Calculated properties

Formula	System	Functional	Remark	Result
α-cristobalite SiO2(101) with 4.9 single silanols per nm²	reaction O-H* + SiH2I2 → O-SiH2I* + HI (first ligand exchange), 1.63 nm² cell	ωB97M-V//r²SCAN+rVV10 with a CCSD(T) cluster correction	r2SCAN+rVV10 missed its lab check on barriers	activation barrier relative to the adsorbed state 0.81 eV; apparent activation energy (TS relative to the separated reactants) 0.26 eV; reverse activation energy from the adsorbed products 1.00 eV; ΔE‡_overall, largest rise from any state to a subsequent one, desorption step included 0.81 eV
H/Si(111) at a coverage of one H on each first-layer Si	reaction Si-H* + AlMe3 → Si-AlMe2* + CH4 (ligand exchange on a hydrogen-ended surface), 1.15 nm² cell	rev-vdW-DF2//r²SCAN+rVV10	not checked against measurements	energy barrier relative to the adsorbed reactants 0.95 eV; ΔE‡ relative to separated reactants 0.49 eV; reverse activation energy relative to the adsorbed products 1.39 eV; effective activation barrier E_eff (maximum height of any state above any preceding state, desorption included) 0.95 eV